Simulation summary

r2SCAN+rVV10 predicts that AlMe3 adsorbed on hydroxylated wurtzite ZnO(10-10), with 3.0 terminal OH, 3.0 bridging OH and 3.0 H2O per nm² (molecularly adsorbed at 0.75 per nm²) (remark: a bond of the surface opens) has a min. d(Al–O), adsorbate Al to surface O of 1.87 Å and a largest change in Al-C bond length on adsorption of 0.055 Å.
r2SCAN+rVV10 gives AlMe2Cl adsorbed on amorphous Al2O3 with 7.2 OH per nm² (molecularly adsorbed at 0.90 per nm²) (remark: one small patch, and a learned potential made the glass; the surface is metastable, as it has a lower form; a bond of the surface opens) a min. d(Al–O), adsorbate Al to surface O of 1.84 Å, a shortest O-H···Cl hydrogen bond length, from surface H to acceptor Cl of 2.15 Å, a largest change in Al-Cl bond length on adsorption of 0.129 Å and a largest change in Al-C bond length on adsorption of 0.020 Å.
r2SCAN+rVV10 predicts that AlCl3 adsorbed on amorphous SiO2 with 4.1 OH per nm² (coverage 0.69 per nm², intact) (remark: one small patch, and a learned potential made the glass; the surface is metastable, as it has a lower form) has a min. d(Al–O), adsorbate Al to surface O of 1.84 Å, a shortest O-H···Cl hydrogen bond length, from surface H to acceptor Cl of 2.31 Å and a largest change in Al-Cl bond length on adsorption of 0.087 Å.